formula; symmetry; theory; result
BaC4O4; No. 140; r²SCAN; "hole mass (in the ab plane) 6.0 m_e; hole mass (along c) 1.4 m_e"
RbCu3Se2; P-3m1; r²SCAN+rVV10; "hole mass (in the ab plane) 0.67 m_e; hole mass (along c) 1.5 m_e"
CsSbH2Br8; No. 2; r²SCAN+rVV10; "hole mass (at 7° from [1−10]) 0.85 m_e; hole mass (at 9° from [110]) 5.0 m_e"
C19H16AuClN2; No. 9; r²SCAN+rVV10; "hole mass (along c) 3.2 m_e; hole mass (along b) 18 m_e; hole mass (normal to the bc plane) 43 m_e"
C10H12O4; No. 4; r²SCAN+rVV10; "hole mass (at 2° from a) 5.6 m_e; hole mass (at 2° from the normal to the ab plane) 11 m_e; hole mass (along b) 19 m_e"
Sr3IrO6; No. 14; r²SCAN; "hole mass (along b) 2.7 m_e; hole mass (along a) 4.6 m_e; hole mass (normal to the ab plane) 12 m_e"
Ca4NiCo3Si8O24; No. 1; r²SCAN+U; hole mass (along a) 6.4 m_e
NaCuZnF6; No. 163; r²SCAN; hole mass (in the ab plane) 8.1 m_e
K2Se5; No. 12; r²SCAN+rVV10; "hole mass (along b) 0.26 m_e; hole mass (at 12° from c) 0.48 m_e; hole mass (at 12° from the normal to the bc plane) 1.4 m_e"
Li3NpS3; No. 148; r²SCAN; "hole mass (in the ab plane) 6.8 m_e; hole mass (along c) 12 m_e"
CaAg2SnF8; No. 10; r²SCAN; "hole mass (along b) 7.1 m_e; hole mass (along c) 10 m_e"
Sc2H2Br3Cl; No. 156; r²SCAN+rVV10; "hole mass (in the ab plane) 1.8 m_e; hole mass (along c) 0.93 m_e"